Calculated properties

Calculations on Ni3RuIr3 in P63/m with r2SCAN yield an electric field gradient (EFG) Vzz at iridium nuclei of 1.89 ×10²¹ V/m², an iridium electric field gradient (EFG) asymmetry parameter of 0.87, an Ir quadrupolar coupling magnitude of 37.3 MHz and a position of the highest-frequency peak in the iridium NQR spectrum of 20.9 MHz.